With PBEsol, we obtain for Sn_4 on clean tetragonal W2N(001) (β-Mo2N structure) (unreacted with the surface) (remark: the same calculation in r2SCAN+rVV10 missed its lab check; the surface is metastable, as it has a lower form) an energy of the heaped or upright form less the flat-lying form of 1.10 eV. Calculations on an O atom (bonded to 1 In and 2 Ga; 3.85 Å from the defect) at an O vacancy (charge 0; the missing O was bonded to 2 Ga and 2 Zn; nearest metals Ga at 1.5 Å, Ga at 1.6 Å, Zn at 2.5 Å, Zn at 3.3 Å and Zn at 3.6 Å) in reduced-density amorphous InGaZnO4 (ρ = 5.24 g cm⁻³) with r2SCAN (remark: such values missed their lab check; a learned potential made the glass) yield a C_Q(¹⁷O) of 4.88 MHz and an EFG tensor asymmetry of 0.27.